{"compound": "Ba3HfZr2O9", "space_group": "P-3m1", "system": "+1.12% shear strain between [0001] and [11-20]", "method": "MACE-MPA-0 (machine-learned potential)", "energy relative to the unstrained structure [meV atom⁻¹]": 0.573, "shear stress τ [GPa]": 1.074}
{"compound": "Si7C", "space_group": "Pmm2", "system": "+2.4% uniaxial strain along [010]", "method": "DFT-LDA", "energy relative to the unstrained structure [meV atom⁻¹]": 4.946, "stress along the uniaxial loading direction (positive for tension) [GPa]": 3.958}